Simulation summary

compound, symmetry, system, theory, work function [eV]
TiNb2Ru3, P-3m1, "(10-10) surface, 7.6 Å film", PBEsol, 3.96